DFT results

Formula & System & Theory & Remark & E$_B$(Zn 2p) − ⟨E$_B$(Zn 2p, defect-free film)⟩ [eV] \\
\hline
amorphous mixed oxide of indium, gallium and zinc in the atomic proportions 5:1:3 & Zn atom (with a share of the trapped electrons; neighbours O at 1.89, 2.01 and 2.03 Å; nearest metal In at 2.64 Å; 3.81 Å from the defect) at interstitial H (charge -1; as a hydroxyl; nearest metals Ga at 2.4 Å, Ga at 2.5 Å, In at 2.6 Å, Zn at 3.0 Å and In at 3.1 Å) & LAK ΔSCF on r²SCAN geometries & not checked against measurements; a learned potential made the glass; it may ionize in a larger cell; metals trap two of the electrons, and in HSE06 such forms are almost never as stable as charge +1; includes a lasting rearrangement of the glass; without the cell's charged background, about 0.2 eV higher per unit of positive charge & -0.17 \\